crystal	system	theory	remark	result
decomposition of surface-bound CCHCHC to 2 surface-bound CHC fragments on aluminum/iridium-terminated IrAl(110)	-	optB88-vdW//rev-vdW-DF2	not checked against measurements	ΔE_rxn (species adsorbed separately) 0.69 eV
otherwise H-saturated Si(001)(2×1)	reaction Br* + H* → HBr(g) (recombinative desorption) at the two atoms of one dimer (Si-Br and Ge-H), periodic surface cell, 2.36 nm²	rev-vdW-DF2//r²SCAN+rVV10	not checked against measurements	overall reaction energy, products separated 2.45 eV
clean W(110) surface	reaction Al(iBu)3 → Al(iBu)2* + iBu* (Al(iBu)3 = triisobutylaluminium), simulation cell cross-section 1.48 nm²	RPBE//r²SCAN+rVV10	not checked against measurements	reaction energy from the separated reactants to the adsorbed products -0.74 eV
reaction of adsorbed cyclo[CH(O)CH2CH2CHCHCH] with adsorbed O to adsorbed cyclo[CCH(O)CH2CH2CHCH] and OH on Ru(10-11)	-	RPBE//rev-vdW-DF2	not checked against measurements	ΔE_rxn (species adsorbed separately) 0.53 eV
reaction SiC* → C* + Si* on Si-terminated tetragonal WSi2(112)	-	rev-vdW-DF2	not checked against measurements; the surface itself rearranges	ΔE_rxn (species adsorbed separately) 0.72 eV
I loss step SiI3N(C(CH3)(NCH3))(CH3)* → SiI2N(C(CH3)(NCH3))(CH3)* + I* on the Si-terminated RhSi(011) slab (MnP prototype, cell axes b < a < c)	-	optB88-vdW//rev-vdW-DF2	not checked against measurements; a lower, chelated state may have been missed	ΔE_rxn (species adsorbed separately) -1.89 eV
SiClI(ads) → SiCl(ads) + I(ads) on Si-terminated CoSi2(111)	-	r²SCAN+rVV10//rev-vdW-DF2	not checked against measurements	ΔE_rxn (species adsorbed separately) -0.65 eV
the reaction SiFCH3* → CH3* + SiF* on Si-terminated TaSi2(10-12)	-	rev-vdW-DF2	not checked against measurements	ΔE_rxn (species adsorbed separately) -0.31 eV